{"formula": "HgCdSeS", "sg": "R3m", "case": "S vacancy, in the growth that favours it most", "xc": "r2SCAN+rVV10 with HSE06 band edges", "remark": "further charges may be stable", "defect formation energy of the +2 charge state for EF at the valence band edge [eV]": 0.70, "defect formation energy of the 0 charge state for EF at the valence band edge [eV]": 1.29}